{"compound": "a-Si:H with C_H = 10 at.% (simulation cell: H12Si108)", "system": "reaction Si-Si + CH3OH → Si-OCH3 + H-Si of one molecule with one Si-Si bond, at a 2.36 Å bond chosen as representative, where the Si under attack is bound to 4 Si and the departing Si to 4 Si, the latter's back bonds at 88°, 102° and 111° to the bond", "method": "PBE0-D3(BJ) on r²SCAN+rVV10 geometries", "remark": "the same calculation in r2SCAN+rVV10 missed its lab check on reaction energies; a learned potential made the glass; some cells of the glass have a lower form", "reaction energy (from the free gas and the empty glass, negative if favourable) [eV]": 0.90}
{"compound": "a-Zr2Al2O7", "system": "reaction Zr-O + HCl → Zr-Cl + H-O of one molecule with one Zr-O bond, one typical site: 2.17 Å bond, attacked Zr with 8 O neighbors, leaving O with 1 Al and 2 Zr neighbors, angles to the bond 97° and 112°", "method": "rev-vdW-DF2 on r²SCAN+rVV10 geometries", "remark": "the same calculation in r2SCAN+rVV10 missed its lab check on reaction energies; a learned potential made the glass; other bonds change too; the search is unsure in glasses with a metal; the molecule splits at another bond first; the attacked bond doesn't fully break", "reaction energy (from the free gas and the empty glass, negative if favourable) [eV]": 2.31}
{"compound": "otherwise H-covered diamond(111) surface", "system": "reaction BH2* → BH* + H* (decomposition of an adsorbed fragment; the group's H moves to a surface C atom that is two bonds from its site) at two neighbouring top atoms (C-BH2 and bare C), calculated in a cell of 0.88 square nanometers", "method": "RPBE//r²SCAN+rVV10", "remark": "not checked against measurements", "reaction energy [eV]": 0.18}
{"compound": "the reaction CH3CHCH2* → CH3CHCH* + H* on Si-terminated Mo5Si3(110)", "method": "RPBE//rev-vdW-DF2", "remark": "not checked against measurements", "reaction energy (each species adsorbed separately) [eV]": 0.30}
{"compound": "reaction AlH2(dmap)* → AlH(dmap)* + H* on Al/Cu-terminated θ-CuAl2(101)", "system": "dmap: 1-dimethylamino-2-propoxide", "method": "optB88-vdW//rev-vdW-DF2", "remark": "this method puts whole depositions too far uphill; a bond is so stretched that an adsorbate may be little more than its pieces", "reaction energy (each species adsorbed separately) [eV]": -0.35}
{"compound": "the reaction AlH(dmap)* → Al(dmap)* + H* on Al-terminated Ni2Al3(10-11)", "system": "dmap: 1-dimethylamino-2-propoxide", "method": "optB88-vdW//rev-vdW-DF2", "remark": "this method puts whole depositions too far uphill", "reaction energy (each species adsorbed separately) [eV]": -0.02}
{"compound": "bare MgO(100)", "system": "ligand transfer O* + SiF4 → O-SiF3* + F*, which hands F to a top Mg atom (originally bonded to 5 O), 1.41 nm² cell", "method": "HSE06-D3(BJ)//r²SCAN+rVV10", "remark": "not checked against measurements; a halogen has also taken the site of a surface O", "reaction energy (from the separated reactants to the product, at the best site found) [eV]": -1.55}
{"compound": "dissociation of adsorbed HfBr2 into adsorbed HfBr and Br on the Hf/N-terminated HfN(100) surface", "method": "rev-vdW-DF2", "remark": "this method puts whole depositions too far uphill", "reaction energy (each species adsorbed separately) [eV]": 0.88}
{"compound": "surface reaction CH2NH2_ads → CH2NH_ads + H_ads on single-crystal Pt(111)", "method": "optB88-vdW//rev-vdW-DF2", "remark": "not checked against measurements", "reaction energy (each species adsorbed separately) [eV]": 0.48}
{"compound": "a-Hf2Si2O5N2", "system": "reaction Si-O + HCl → Si-Cl + H-O of one molecule with one Si-O bond, one site chosen for a low-lying TS, bond length 1.58 Å, attacked Si neighbors: 4 O, leaving O neighbors: 1 Si + 1 Hf, Si–O–Hf angle: 139°", "method": "r²SCAN+rVV10", "remark": "this method missed its lab check on reaction energies; a learned potential made the glass; other bonds change too; the search is unsure in glasses with a metal; the molecule splits at another bond first; the attacked bond doesn't fully break", "reaction energy (from the free gas and the empty glass, negative if favourable) [eV]": 0.48}
{"compound": "bare bixbyite Y2O3(111)", "system": "etch step *OH + *OH → *O + H2O(g) (H2O forming from OH and a neighbouring OH; once the site has reacted with 2 HBr), 1.94 nm² cell", "method": "RPBE//r²SCAN+rVV10", "remark": "not checked against measurements; the initial surface may have a lower form", "reaction energy (to the separated products) [eV]": 2.72, "reaction energy (to the adsorbed products, before desorption) [eV]": 1.88}
{"compound": "(001)-(2×1) surface of Si, clean away from the reaction site", "system": "reaction F* + H* → HF(g) (recombinative desorption) at facing atoms of two dimer rows (Ge-F and Ge-H), cell cross-section 2.36 nm² parallel to the surface", "method": "HSE06-D3(BJ)//r²SCAN+rVV10", "remark": "not checked against measurements; a state with two lone dangling bonds may have a lower, spin-polarized form", "reaction energy (to the separated products) [eV]": 1.23, "reaction energy (to the adsorbed products, before desorption) [eV]": 0.91, "desorption energy of the gaseous product [eV]": 0.32}
{"compound": "the reaction CH3OH* → CH3* + OH* on Ir(111) precovered with 1.9 (MeCp) per nm²", "system": "1.61 nm² cell", "method": "r²SCAN+rVV10//rev-vdW-DF2", "remark": "not checked against measurements", "reaction energy (each species adsorbed separately) [eV]": -0.43}
{"compound": "AlN(0001) with 3 F per 4 outermost Al atoms", "system": "ligand transfer F* + Hacac → acac* + HF, which hands acac to a top Al atom (originally bonded to 3 N and 3 F), simulation cell with a 1.33 nm² cross-section parallel to the surface", "method": "HSE06-D3(BJ)//r²SCAN+rVV10", "remark": "not checked against measurements; other bonds change too; the polar slab has an unscreened field; the product has a lower form", "reaction energy (from the separated reactants to the separated products) [eV]": -2.06, "desorption energy of the gaseous product [eV]": 1.68}
{"compound": "Si3H8* → SiH3SiHSiH3* + H* on Co/Si-terminated CoSi(100) with 4.3 preadsorbed PF3 per nm²", "system": "1.17 nm² of surface per periodic cell", "method": "rev-vdW-DF2", "remark": "not checked against measurements; an adsorbate has partly split", "reaction energy (each species adsorbed separately) [eV]": 0.13}
{"compound": "a-SiC:H (42 at.% H, Si40C44H60)", "system": "reaction Si-CH3 + CH3OH → Si-OCH3 + CH4 of one molecule with one Si-CH3 bond, min. found across such bonds", "method": "rev-vdW-DF2 on r²SCAN+rVV10 geometries", "remark": "the same calculation in r2SCAN+rVV10 missed its lab check on reaction energies; the glass is a bond-switching model", "reaction energy (from the free gas and the empty glass, with the by-product removed to the gas, negative if favourable) [eV]": -1.39}